Formula; Case; Theory; Remark; Result
amorphous indium gallium oxide with an atomic In:Ga ratio of 3:1; "O atom (bonded to 3 In and 1 Ga; 2.89 Å from the defect) at an O vacancy holding one H (charge -1; as H on metal; the missing O was bonded to 3 In and 1 Ga; nearest metals In at 2.0 Å, Ga at 2.1 Å, In at 2.5 Å, In at 3.3 Å and In at 3.6 Å)"; HSE06 on r2SCAN geometries; "such values missed their lab check; a learned potential made the glass; it may ionize in a larger cell; metals trap two of the electrons, and in HSE06 such forms are almost never as stable as charge +1; includes a lasting rearrangement of the glass; the sign means little, as η is near 1"; electric quadrupole coupling constant C_Q of the O-17 nucleus -2.76 MHz
am-In2O3; O atom (bonded to 4 In at 2.13 to 2.28 Å), defect-free, melt-quenched sample 2; r2SCAN with semicore states; "such values missed their lab check; a learned potential made the glass"; electric quadrupole coupling constant C_Q of the O-17 nucleus -1.49 MHz
a-InGaZnO4 cooled at a rate of 3 × 10¹² K/s; "O atom (bonded to 1 In, 1 Ga and 1 Zn; 2.91 Å from the defect) at interstitial H (charge -1; as H on metal; nearest metals Zn at 1.7 Å, In at 2.0 Å, Ga at 2.4 Å, Zn at 3.0 Å and Ga at 3.1 Å)"; LAK on r2SCAN geometries; "such values missed their lab check; a learned potential made the glass; usually not the lowest form at this charge"; electric quadrupole coupling constant C_Q of the O-17 nucleus 4.97 MHz
a-In–Ga–Zn–O with cation ratio In:Ga:Zn = 2:1:1; "O atom (neighbours Zn at 1.89 Å (which has 3 O), Zn at 1.99 Å (4 O), In at 2.16 Å (4 O), In at 2.28 Å (6 O); 2.69 Å from the defect) at an O vacancy (charge 0; the missing O was bonded to 2 In and 2 Zn; nearest metals Zn at 1.6 Å, In at 1.9 Å, In at 2.2 Å, Zn at 2.4 Å and In at 3.5 Å)"; DFT (r2SCAN); "such values missed their lab check; a learned potential made the glass"; "electric quadrupole coupling constant C_Q of the O-17 nucleus 2.06 MHz; electric field gradient asymmetry parameter 0.48"
a-In–Ga–Zn–O with cation ratio In:Ga:Zn = 4:2:3; O atom (bonded to 1 In, 1 Ga and 1 Zn at 1.83 to 2.10 Å) (the higher in coupling of 2 such), defect-free, melt-quenched sample 6; r2SCAN with semicore states; "such values missed their lab check; a learned potential made the glass"; electric quadrupole coupling constant C_Q of the O-17 nucleus 5.25 MHz
a-In–Ga–Zn–O with cation ratio In:Ga:Zn = 1:1:2; "O atom (bonded to 1 In, 1 Ga and 1 Zn; 2.83 Å from the defect) at an O vacancy holding two H (charge 0; as two H on metals; the missing O was bonded to 1 In, 1 Ga and 2 Zn; nearest metals In at 1.9 Å, Zn at 2.4 Å, Zn at 2.4 Å, Ga at 2.7 Å and Zn at 3.4 Å)"; DFT (r2SCAN); "such values missed their lab check; a learned potential made the glass; includes a lasting rearrangement of the glass"; "electric quadrupole coupling constant C_Q of the O-17 nucleus 5.01 MHz; electric field gradient asymmetry parameter 0.07"
amorphous indium zinc oxide with an atomic In:Zn ratio of 1:1; O atom (bonded to 3 In and 1 Zn at 2.05 to 2.42 Å), defect-free, melt-quenched sample 3; r2SCAN with semicore states; "such values missed their lab check; a learned potential made the glass"; electric quadrupole coupling constant C_Q of the O-17 nucleus 3.96 MHz
a-In–Ga–Zn–O with cation ratio In:Ga:Zn = 2:2:1; "O atom (bonded to 1 In, 1 Ga and 2 Zn; 3.81 Å from the defect) at interstitial H (charge -1; as H on metal; nearest metals Ga at 1.7 Å, Zn at 1.8 Å, Zn at 2.7 Å, Ga at 3.0 Å and Ga at 3.1 Å)"; DFT (r2SCAN); "such values missed their lab check; a learned potential made the glass; usually not the lowest form at this charge"; "electric quadrupole coupling constant C_Q of the O-17 nucleus 4.56 MHz; electric field gradient asymmetry parameter 0.48"
a-In–Ga–Zn–O with cation ratio In:Ga:Zn = 3:1:2; "O atom (neighbours Ga at 1.87 Å (which has 4 O), In at 2.15 Å (5 O), In at 2.17 Å (5 O); 2.83 Å from the defect) at an O vacancy holding one H (charge +1; as H on metal; the missing O was bonded to 1 In, 1 Ga and 2 Zn; nearest metals Zn at 2.0 Å, Zn at 2.0 Å, In at 2.5 Å, Ga at 2.9 Å and Ga at 3.2 Å)"; DFT (r2SCAN); "such values missed their lab check; a learned potential made the glass"; "electric quadrupole coupling constant C_Q of the O-17 nucleus 4.12 MHz; electric field gradient asymmetry parameter 0.43"
a-In–Ga–Zn–O with cation ratio In:Ga:Zn = 3:1:1; "O atom (bonded to 2 In and 1 Ga; 3.07 Å from the defect) at an O vacancy holding two H (charge +2; as one H on metal and a hydroxyl; the missing O was bonded to 2 In and 2 Zn; nearest metals In at 2.0 Å, Zn at 2.2 Å, In at 2.4 Å, Zn at 2.7 Å and Zn at 3.1 Å)"; HSE06 on r2SCAN geometries; "such values missed their lab check; a learned potential made the glass"; electric quadrupole coupling constant C_Q of the O-17 nucleus 4.11 MHz
amorphous In-Ga-Zn oxide (In:Ga:Zn = 1:3:6); "O atom (bonded to 3 Ga; 2.71 Å from the defect) at interstitial H (charge -1; as a hydroxyl; nearest metals Zn at 2.5 Å, Zn at 2.6 Å, Zn at 2.7 Å, Ga at 2.8 Å and Ga at 2.8 Å)"; LAK on r2SCAN geometries; "such values missed their lab check; a learned potential made the glass; metals trap two of the electrons, and in HSE06 such forms are almost never as stable as charge +1"; electric quadrupole coupling constant C_Q of the O-17 nucleus 5.50 MHz
amorphous In-Ga-Zn oxide (In:Ga:Zn = 1:3:2); "O atom (bonded to 2 In and 2 Zn; 3.63 Å from the defect) at interstitial H (charge +1; as a hydroxyl; nearest metals Ga at 2.4 Å, Zn at 2.6 Å, In at 2.6 Å, Ga at 2.7 Å and Zn at 2.9 Å)"; HSE06 on r2SCAN geometries; "such values missed their lab check; a learned potential made the glass"; electric quadrupole coupling constant C_Q of the O-17 nucleus -2.37 MHz
amorphous indium gallium oxide with an atomic In:Ga ratio of 1:1; "O atom (bonded to 1 In and 2 Ga; 3.77 Å from the defect) at interstitial H (charge +1; as a hydroxyl; nearest metals Ga at 2.4 Å, In at 2.6 Å, In at 2.6 Å, In at 2.9 Å and In at 3.2 Å)"; DFT (r2SCAN); "such values missed their lab check; a learned potential made the glass; the sign means little, as η is near 1"; "electric quadrupole coupling constant C_Q of the O-17 nucleus 3.55 MHz; electric field gradient asymmetry parameter 0.90"
amorphous indium zinc oxide with an atomic In:Zn ratio of 1:3; "O atom (bonded to 1 In and 3 Zn; 2.91 Å from the defect) at interstitial H (charge -1; as H on metal; nearest metals Zn at 1.7 Å, Zn at 1.8 Å, Zn at 2.5 Å, Zn at 2.6 Å and Zn at 3.0 Å)"; LAK on r2SCAN geometries; "such values missed their lab check; a learned potential made the glass; usually not the lowest form at this charge; includes a lasting rearrangement of the glass"; electric quadrupole coupling constant C_Q of the O-17 nucleus 3.00 MHz
amorphous In-Ga oxide (In:Ga = 1:5); "O atom (bonded to 2 In and 1 Ga; 3.10 Å from the defect) at interstitial H (charge +1; as a hydroxyl; nearest metals Ga at 2.3 Å, Ga at 2.4 Å, Ga at 2.5 Å, Ga at 2.8 Å and Ga at 3.4 Å)"; DFT (r2SCAN); "such values missed their lab check; a learned potential made the glass; includes a lasting rearrangement of the glass"; "electric quadrupole coupling constant C_Q of the O-17 nucleus 3.74 MHz; electric field gradient asymmetry parameter 0.74"
amorphous In-Ga-Zn oxide (In:Ga:Zn = 5:1:6); O atom (bonded to 1 In and 3 Zn at 1.93 to 2.08 Å), defect-free, quenched sample 4; HSE06 on r2SCAN geometries; "such values missed their lab check; a learned potential made the glass"; electric quadrupole coupling constant C_Q of the O-17 nucleus -2.87 MHz